First-principles data

| formula | space group | case | method | remark | result |
|---|---|---|---|---|---|
| 3C-silicon carbide | - | defect pair of a P dopant on a Si site and a Si vacancy, 3C polytype, charge -1, spin 1, about Cs symmetry, nucleus: Si with 4 C at 1.83 to 1.91 Å, 1.83 Å from the atom with the most spin, mean of 2 alike | DD-PBE0 on HSE06 geometries | - | spin density integrated over the atom's Voronoi cell 0.010 electrons |
| monoclinic hafnium oxide | - | defect pair of a Lu dopant on a Hf site and a W dopant on a Hf site, charge 0, spin 1/2, about C1 symmetry, nucleus: Hf with 7 O at 2.04 to 2.32 Å, 3.41 Å from the atom with the most spin | PBEsol on HSE06 geometries | - | spin density integrated over the atom's Voronoi cell 0.013 electrons |
| diamond cubic Si | Fd-3m | Au on Si's site next to interstitial Li, charge 0, spin 1, about C3v symmetry, nucleus: Si with 4 Si at 2.33 to 2.36 Å, 3.8 Å from the atom with the most spin, mean of 3 alike | DFT-HSE06 | the ground state is unsure | spin density integrated over the atom's Voronoi cell 0.022 electrons; s contribution to the site's PAW-sphere spin magnetisation 0.002 electrons; atomic p spin population ρ_p (PAW sphere) 0.010 electrons |